Formula & Space group & Case & Method & Result \\
\hline
orthorhombic Cu$_2$HgGeSe$_2$Te$_2$ & Amm2 & - & r2SCAN & mass per unit volume 6.511 g cm⁻³; average nearest-neighbour interatomic distance 2.510 Å; lattice parameter a 8.496 Å; b 8.497 Å; c lattice constant 11.49 Å \\
Ir3Se4 & R-3m & - & rev-vdW-DF2 & density of states within about 0.2 eV of the Fermi energy 0.783 states/eV per atom \\
Hf4GaO8 & F-43m & - & PBEsol & density of states within about 0.4 eV of the Fermi energy 0.226 states/eV per atom \\
monoclinic C$_4$H$_4$Cl$_2$HgN$_2$O & P2$_1$/c & external pressure of 3 GPa & HSE06+D3 & lattice parameter a 9.903 Å; b 4.088 Å; c lattice constant 16.31 Å; mass per unit volume 3.699 g cm⁻³; average nearest-neighbour interatomic distance 1.384 Å; minimum first-shell distance around C 1.076 Å \\
monoclinic La$_4$Pd$_3$Rh & Cm & Cc site ordering & PBEsol & formation energy from the elements -0.76 eV/atom \\
Sr3Al & P4/mmm & - & HSE06 & density of states within about 0.2 eV of the Fermi energy 0.620 states/eV per atom; mean magnitude of the group velocity on the Fermi surface 4.054 10⁵ m/s; shear modulus (VRH average) 12.02 GPa; modulus of elasticity (Hill average) 29.32 GPa; elastic stiffness coefficient c$_{11}$ 33.02 GPa; elastic stiffness coefficient c$_{12}$ 10.40 GPa \\
monoclinic Fe$_2$Ir & C2/m & - & LDA & density of states within about 0.2 eV of the Fermi energy 1.152 states/eV per atom; DOS spin polarization near E$_F$ 0.23 %; largest single-site spin moment (m$_{max}$) 2.332 μ_B \\
orthorhombic Ru$_5$Ni & Cmmm & - & PBEsol & density of states within about 0.2 eV of the Fermi energy 0.999 states/eV per atom; shear modulus (VRH average) 180.8 GPa; modulus of elasticity (Hill average) 456.3 GPa; isotropic Poisson ratio (VRH) 0.262; polycrystalline P-wave velocity 6.814 km/s; aggregate shear-wave velocity V$_S$ 3.869 km/s \\
monoclinic VHf$_2$SeS$_5$ & Cm & external pressure of 2 GPa & rVV10+SOC & theoretical band gap 0.00 eV \\
Sc2TiInO6 & R3 & - & MACE-MPA-0 (machine-learned potential) & formation energy from the elements -3.01 eV/atom \\
monoclinic Sn$_7$Ge$_5$Pb$_2$ & Cm & - & PET-MAD-S 1.6 (machine-learned potential) & shear modulus (VRH average) 21.22 GPa; modulus of elasticity (Hill average) 55.02 GPa; isotropic Poisson ratio (VRH) 0.296; polycrystalline P-wave velocity 3.491 km/s; aggregate shear-wave velocity V$_S$ 1.878 km/s; Debye temperature derived from elastic moduli 197.2 K \\
trigonal Hf$_3$Br$_2$Cl$_4$ & P3m1 & - & rev-vdW-DF2 & formation energy from the elements -1.61 eV/atom \\
rhombohedral Ba$_3$Ga$_2$O$_6$ & R$\bar{3}$c & - & r2SCAN & formation energy from the elements -2.54 eV/atom \\
monoclinic NaGaCl$_3$Br & Cm & uniaxial [010] strain of -3.6% & r2SCAN & atomic volume 29.1 Å3/atom \\
tetragonal dipotassium oxide & P4$_2$/mnm & - & WC & theoretical band gap 0.79 eV \\
SnPt2S3Se3 & P3m1 & -2.4% biaxial strain in the (0001) plane, other dimensions held & r2SCAN+D3(BJ)-ATM & electron effective mass 0.51 m_e \\